First-principles data

| Crystal | Space group | System | Method | Remark | Result |
|---|---|---|---|---|---|
| a regular C-C bond near the interface of SiO2 on the polar faces of 4H-SiC (model 4) | - | 1.1 Å into the 4H-SiC from interface 1, the Si face, (0001), of 4H-SiC against SiO2, total charge 0, reaction: C-C + HCl → C-Cl + H-C | HISS | one path at one site in one model; more than one step, with one saddle converged; not checked against measurements | energy of the transition state relative to the neutral site alone and HCl in the gas 5.57 eV |
| clean (001) face of TiSi2 in the C54 structure | - | Si atom (bonded to N and 3 C) of intact adsorbed SiMe3(NMe2), coverage 0.64 per nm² | r2SCAN+rVV10 | the thin slab distorts; the surface is metastable, as it has a lower form; a bond of the surface opens | bond length Si-N 1.83 Å; shortest bond length Si-C 1.86 Å; longest bond length Si-C 1.88 Å; height above the adsorbate-free surface's top heavy atom 3.5 Å |
| methylated amorphous SiO2 (a model of SiOCH), with 2.8 Si-CH3 and 1.4 OH per nm² | - | MoOF4 adsorbed, 1.45 nm² cell | transition-state theory on ωB97M-V//r2SCAN+rVV10 | not checked against measurements; one patch of a glass that a learned potential made; the slab may have a lower form | Arrhenius activation energy of molecular desorption (250 °C) 0.79 eV; log10 of the rate constant of molecular desorption in s⁻¹ (150 °C) 7.6; log10 of the rate constant of molecular desorption in s⁻¹ (250 °C) 9.5; log10 of the rate constant of molecular desorption in s⁻¹ (350 °C) 10.7; log10 of the rate constant of molecular desorption in s⁻¹ (450 °C) 11.5 |
| InGaZnO4 in the amorphous state | - | Ga atom (with a share of the trapped electrons; neighbours O at 1.92, 1.97 and 1.98 Å; nearest metal Ga at 2.60 Å; 2.16 Å from the defect) at an O vacancy holding one H (charge -1; as H on metal; the missing O was bonded to 1 In, 1 Ga and 1 Zn; nearest metals Zn at 2.0 Å, In at 2.1 Å, Ga at 2.2 Å, Ga at 2.6 Å and Ga at 2.9 Å) | LAK ΔSCF on r2SCAN geometries | not checked against measurements; a learned potential made the glass; it may ionize in a larger cell; metals trap two of the electrons, and in HSE06 such forms are almost never as stable as charge +1; without the cell's charged background, about 0.2 eV higher per unit of positive charge | core-level Ga 2p binding-energy shift (relative to its element's mean in the defect-free film) -0.69 eV |
| reaction Al(CH3)2Cl* → Al(CH3)2* + Cl* on Al-terminated θ-CuAl2(001) precovered with 15.7 Al per nm² | - | 1.46 nm² cell | harmonic transition-state theory on rev-vdW-DF2 | this method missed its lab check on clean surfaces' barriers; the surface itself rearranges | log10 of the forward rate constant in s⁻¹ (200 °C) 10.6; log10 of the forward rate constant in s⁻¹ (300 °C) 11.1; log10 of the forward rate constant in s⁻¹ (400 °C) 11.4; log10 of the backward rate constant in s⁻¹ (300 °C, per site at unit coverages) 11.0; log10 of the reaction probability per collision from the gas (300 °C) 0.0 |
| pristine Ru(0001) | - | reaction Hf(OtBu)4 → Hf(OtBu)3* + OtBu* (Hf(OtBu)4 = tetrakis(tert-butoxo)hafnium) at a full inhibitor layer of butylphosphonic acid (bound by BuPO3H2 → PC4H10O3* + ½ H2; 5.7 per nm²), 1.57 nm² cell | r2SCAN+rVV10 | not checked against measurements; a surface atom is drawn up, over an unknown barrier; from a constrained structure, not a true saddle; the reference layer relaxed to a lower form | transition-state energy (relative to the separated reactants) 6.62 eV; activation barrier (from the adsorbed state) 7.40 eV; shift of the transition-state energy by the inhibitor (inhibited less uninhibited surface, each at its best site) 9.07 eV |
| appearance of I⁺ from gaseous CH3I under electron impact (co-products: CH3 + 2 e⁻) | - | - | PBE0-D3(BJ)//ωB97X-D3(BJ) | - | thermochemical threshold energy at 0 K 12.73 eV |
| 3C-SiC | F-43m, No. 216 | H(i)-v(C) pair, 3C polytype, charge 0, spin 1/2, about C2v symmetry | hybrid DFT (HSE06) | - | net spin on all the C atoms 0.26 electrons; net spin on all the H atoms 0.16 electrons; net spin on all the Si atoms 0.58 electrons |
| pristine Mo(110) | - | reaction [C4H9S]* + AlEt3 → Et* + [C4H9S]AlEt2 (AlEt3 = triethylaluminium) at a full inhibitor layer of butanethiol (bound by BuSH → C4H9S* + ½ H2; 5.9 per nm²), less one molecule per cell,, 1.54 nm² cell | optB88-vdW//r2SCAN+rVV10 | not checked against measurements; the separated products may be too high | reaction energy (from the separated reactants to the separated products) 1.24 eV |
| short-circuited capacitor of tetragonal P4mm PbZr0.5Ti0.5O3(001) with O-terminated RuO2(101) electrodes | - | 11 cation planes thick, ending in PbO, ordered alloy, rutile RuO2 strained to fit the film, single domain, planes counted from the interface that the polarization points away from | r2SCAN+rVV10 | not checked against measurements; the electrode is strained by up to 5.5%; an interface reacted | out-of-plane polar cation-anion offset in cation plane 7 0.41 Å; out-of-plane polar cation-anion offset in cation plane 8 0.31 Å; out-of-plane polar cation-anion offset in cation plane 9 0.41 Å; out-of-plane polar cation-anion offset in cation plane 10 0.30 Å; out-of-plane polar cation-anion offset in cation plane 11 0.69 Å |
| rhombohedral InGaZnO4 (R3m) with Ge substituting for 25% of the Ga (3.1×10²¹ dopants per cm³) | - | crystal with Ga and Zn in separate layers, periodic array of neutral dopants, at the undoped r2SCAN lattice, no spin-orbit coupling | TASK on r2SCAN geometries | not checked against measurements | number of free electrons per dopant 1 |
| bare Cu(111) | - | surface Cu atom (bonded to 9 Cu, and to Ga of the adsorbate; level with the adsorbate-free surface's top heavy atom; one of 3 alike) beside intact adsorbed GaMe, coverage 1.14 per nm² | PBEsol ΔSCF on r2SCAN+rVV10 geometries | its lab check passed, but had no case like this | core-level Cu 2p3/2 binding energy (from the Fermi level, calibrated to one measured line) 932.91 eV; core-level Cu 2p3/2 binding-energy shift (relative to the substrate's own line) 0.10 eV |